Simulation summary

Hg2Cu3NaGe2S8 in No. 5 by DFT (r2SCAN) => electron effective mass 0.10 m0
Cd4Te3Se in P-43m by DFT-PBEsol => electron effective mass 0.05 m0
C3NH5Br in No. 2 by r2SCAN+rVV10 (remark: doubtful) => electron effective mass 2.22 m0
AlCoTaLi in No. 216 by hybrid DFT (HSE06) => electron effective mass 0.66 m0
CaSr2As2O8 in No. 166 by DFT-PBEsol => electron effective mass 0.41 m0
NbSe2Cl2 in No. 2, 2D form, 1 layer thick by HSE06+D3 => electron effective mass 1.32 m0
Sn4Ge4SeS3Te4 in No. 8 by rev-vdW-DF2 (remark: doubtful) => electron effective mass 0.26 m0
BiBa2Sb3O8 in No. 8 by rev-vdW-DF2 => electron effective mass 2.08 m0
BiSrSe2F in No. 129, 2D form, N = 2 layers by r2SCAN+D3(BJ) => electron effective mass 0.10 m0
Hg2Zn2BeTe5 in No. 1 by DFT (r2SCAN) => electron effective mass 0.09 m0
AlGa3InP5 in No. 8 by r2SCAN+D4 (remark: doubtful) => electron effective mass 0.38 m0
BSe in No. 164, 2D form, N = 3 layers by HSEsol => electron effective mass 0.32 m0
Ge3SSeTe in No. 8 by DFT (LDA) => electron effective mass 0.16 m0
BSi2As in No. 122 by TASK => electron effective mass 0.28 m0
AlKFr2Cl6 in No. 225 by GAM => electron effective mass 0.40 m0
SnMgSi2O6 in No. 146, 2D form, N = 3 layers by rev-vdW-DF2 => electron effective mass 1.06 m0
SnBi4SiO10 in No. 8 by DFT (r2SCAN) => electron effective mass 0.68 m0
AlGa4Sb5 in No. 82 by DFT (r2SCAN) => electron effective mass 0.04 m0
Ba2HfZrSn4O14 in C2 by SG4 => electron effective mass 0.41 m0
AuCuCs2Cl6 in No. 139 by r2SCAN+SOC => electron effective mass 0.33 m0
Ag2MgSiTeS3 in No. 8 by DFT (r2SCAN) => electron effective mass 0.23 m0
AlPSe3 in No. 146 by vdW-DF3-opt2 => electron effective mass 0.29 m0
GeSe in No. 166, 2D form, N = 4 layers by rVV10 (remark: doubtful: the gap is so narrow that the bands may be inverted) => electron effective mass 0.13 m0
W4S6TeSe in No. 6 by DFT (LDA) => electron effective mass 0.42 m0
HgSe in No. 62 by rev-vdW-DF2 (remark: doubtful: the gap is so narrow that the bands may be inverted) => electron effective mass 0.10 m0 [lab value: HgSe (zinc blende, F-43m): electron mass 0.03 m_e]
Ag3AsS3 in No. 161 by DFT-PBEsol => electron effective mass 0.45 m0
orthorhombic SiP2 in Pnma, sheet, 2 layers by DFT (LDA) => electron effective mass 0.25 m0
9R perovskite BaSiO3 by DFT-PBEsol => electron effective mass 0.41 m0
SbSeCl in No. 166, 2D form, 1 layer thick by HSE12+SOC => electron effective mass 0.20 m0
Zn3Cd2S2Se3 in No. 160 by DFT-PBEsol => electron effective mass 0.09 m0
PtFeZr2SbAs in No. 9 by DFT-PBEsol (remark: doubtful) => electron effective mass 1.72 m0
RhBr3 in No. 12, 2D form, N = 4 layers by HISS => electron effective mass 2.23 m0